Simulation summary

Within PBE+U, BaCr2P4O14 (space group No. 2) is found to have a maximum local spin moment of 2.910 μB. Within WC, O3-KCrS2 ((0001)-layered antiferromagnetic order) is found to have a maximum local spin moment of 3.125 μB. When KCrS2 (R-3m) is measured, the ordered moment is 3.04 μB (for Cr, powder neutron diffraction).